formula, symmetry, method, magnetic moment per atom [μB per atom]
trigonal InCrSnF6, P3m1, r²SCAN+U+rVV10, 0.33
tetragonal Cu2ScSb2O4Se2, I4/mmm, r²SCAN+rVV10, 0.00